{"formula": "rhombohedral Al4P2AsSb", "sg": "R3m", "case": "(11-20) slab, 10.0 Å thick film", "xc": "PBEsol", "CBM depth below vacuum [eV]": 4.67}
{"formula": "monoclinic silver copper fluoride AgCuF4", "sg": "P2_1/c", "case": "sheet, 1 monolayer", "xc": "PBE+D2", "CBM depth below vacuum [eV]": 7.25}
{"formula": "rhombohedral cadmium zinc telluride CdZnTe2", "sg": "R3m", "case": "(11-20) slab, 6.8 Å thick film", "xc": "PBE0@PBE", "CBM depth below vacuum [eV]": 3.14}
{"formula": "ZrO2", "sg": "P42/nmc", "case": "(100) surface, 9.0 Å film", "xc": "PBEsol", "CBM depth below vacuum [eV]": 2.13, "lab value": "ZrO2 (phase not stated): electron affinity = 2.4 eV"}